| Formula | Space group | Theory | Bulk modulus [GPa] |
|---|---|---|---|
| YSc2IrO8 | Cmmm | r2SCAN | 167 |
| B1 Mg2 | No. 164 | r2SCAN | 69 |
| La4Pd3Au | Pmm2 | r2SCAN | 70 |
| I2 Se2 Th1 | No. 12 | r2SCAN+rVV10 | 14 |
| Cu1 H3 O7 S1 Tb1 | No. 62 | r2SCAN | 85 |
| LaMgRh2Ga2 | P-3m1 | r2SCAN | 101 |
| Ga5 La1 Ru1 | No. 123 | r2SCAN | 88 |
| Fe1 Mo4 Zr9 | No. 194 | r2SCAN | 121 |
| Pt1 Ta2 V1 | No. 40 | r2SCAN | 227 |
| Bi2 O7 Y2 | No. 4 | r2SCAN | 108 |
| As4 Mn1 Ru1 | No. 10 | r2SCAN | 99 |
| SrCa2(PO4)2 | R-3m | r2SCAN | 106 |
| cubic Laves phase HoAl2 | - | r2SCAN | 88 |
| Ir1 La1 Mg1 O6 | No. 149 | r2SCAN | 123 |
| La1 Mg4 Zn8 | No. 139 | r2SCAN | 69 |
| La3Se2S | P-3m1 | r2SCAN+rVV10 | 80 |
| Fe3Ir8 | C2/m | r2SCAN | 303 |
| Ti(PO4)F | C2/c | r2SCAN | 73 |
| Bi1 Mg2 Pt9 | No. 123 | r2SCAN | 199 |
| Te4O9 | R-3 | r2SCAN+rVV10 | 53 |
| Au4 Ba2 Ge1 Zn3 | No. 115 | r2SCAN | 69 |
| Hf2 Mg1 Sc4 | No. 166 | r2SCAN | 65 |
| Cu1 Ga5 Ni6 | No. 65 | r2SCAN | 177 |
| Ca1 Ni1 O8 Sc4 | No. 160 | r2SCAN+U | 153 |
| Al5 Ga7 | No. 12 | r2SCAN | 69 |
| Cd1 Mg2 Te5 Zn2 | No. 119 | r2SCAN+rVV10 | 44 |
| Mn1 Sn2 Te4 | No. 12 | r2SCAN+rVV10 | 39 |
| Mo4 Na4 O16 Zr1 | No. 88 | r2SCAN | 54 |
| chalcopyrite TlCuS2 | - | r2SCAN | 64 |
| Al1 Si5 Y5 | No. 63 | r2SCAN | 92 |
| B2 F1 Li6 O6 Rb1 | No. 62 | r2SCAN | 56 |
| Cr1 Mn2 Te6 V1 | No. 146 | r2SCAN+rVV10 | 58 |